DFT results

optB88-vdW gives a lead substitutional on zinc in chalcopyrite zinc germanium diphosphide (substituted fraction x = 1/8) (remark: doubtful: it includes the strain energy of another functional's geometry) a substitution energy of 2.74 eV. r2SCAN predicts that a tin substitutional on antimony in tetragonal TiNb$_{2}$Sb [P4$_{2}$/mmc] (substituted fraction x = 1/8) has a substitution energy of 0.49 eV. vdW-DF-cx predicts that a tellurium substitutional on selenium (site 1 of 2) in orthorhombic CuBSe$_{2}$ [Pna2$_{1}$] (substituted fraction x = 1/16) (remark: doubtful: it includes the strain energy of another functional's geometry) has a substitution energy of 0.84 eV. r2SCAN+D3(BJ) gives a vanadium substitutional on zinc in wurtzite zinc monosulfide (substituted fraction x = 1/24) (remark: doubtful: the run may have ended in a false, metastable or unconverged electronic or spin state) a substitution energy of 1.03 eV. PBEsol predicts that a gallium substitutional on zinc in tetragonal HfPd$_{9}$Zn$_{2}$ [P4/mmm] (substituted fraction x = 1/4) has a substitution energy of -0.76 eV. HSE06 predicts that substitutional zinc in hcp aluminium (substituted fraction x = 1/48) (remark: doubtful) has a substitution energy of 0.16 eV. HSE06 gives a tantalum substitutional on zirconium in tetragonal Zr$_{2}$AgS$_{4}$ [I4$_{1}$/amd] (substituted fraction x = 1/8) a substitution energy of 1.97 eV. LDA predicts that a gold substitutional on aluminum (site 2 of 2) in D022 vanadium trialuminide (substituted fraction x = 1/27) (remark: doubtful: it includes the strain energy of another functional's geometry) has a substitution energy of -0.09 eV.